First-principles data

r²SCAN gives an O atom (bonded to 3 Ga; 3.20 Å from the defect) at interstitial H (charge +1; as a hydroxyl; nearest metals Ga at 2.4 Å, Ga at 2.5 Å, In at 2.6 Å, In at 2.9 Å and In at 3.1 Å) in In-Ga-O in the amorphous phase (In:Ga at. ratio 1:2) (remark: not checked against measurements; a learned potential made the glass; without the cell's charged background, about 0.2 eV higher per unit of positive charge; with the core hole its sign may differ) an O 1s XPS binding energy shift (initial-state approximation) referenced to the mean of all O sites in the defect-free film of 0.57 eV and a defect-induced initial-state shift in the O 1s binding energy of the same atom of 0.10 eV.
r2SCAN on r2SCAN+rVV10 geometries predicts that a C atom (bonded to 2 H, O and C; one of 4 alike) of intact adsorbed Si(OEt)4 on hydroxylated m-HfO<sub>2</sub>(-111) slab with 2.3 singly coordinated and 2.3 bridge-bonded OH groups per nm² of surface (coverage 0.76 × 10¹⁴ cm⁻²) has a Bader charge on C in the ground state of 0.57 e, a Bader charge of C with the core hole (hole charge included) of -0.54 e, a screening electrons gained by the adsorbate with the core hole (Bader count, which overstates charge transfer) of 0.14 and a full span of initial-state C 1s XPS shifts within the set of like atoms (highest − lowest) of 0.31 eV.
transition-state theory on optB88-vdW//r2SCAN+rVV10 gives the reaction [C2H3O2]* + Hf(MeCp)2Me(OMe) → Me* + [C2H3O2]Hf(MeCp)2(OMe)* (Hf(MeCp)2Me(OMe) = methoxo(methyl)bis(methylcyclopentadienyl)hafnium) at a full inhibitor layer of acetic acid (bound by AcOH → C2H3O2* + ½ H2; 7.4 per nm²) on clean W(110) surface (at a gas pressure of 10 Pa, in a 1.48 nm² simulation cell) (remark: not checked against measurements; from a constrained structure, not a true saddle; its electronic state is in doubt; with estimated vibrations) a log10 of the rate constant from the adsorbed state in s⁻¹ at 250 °C of -54.9.
transition-state theory on HSE06-D3(BJ)//r2SCAN+rVV10 gives the reaction NH3(g) → NH2* + H* (dissociative adsorption) at neighbouring atoms of two dimers in one row (bare Si and bare Si) on clean Si(001)-2×1 (2.36 nm² cell) (remark: r2SCAN+rVV10 missed its lab check on barriers; the path was followed in a higher electronic state) a log10[k(1000 °C)/s⁻¹], starting from the adsorbed state of 8.4.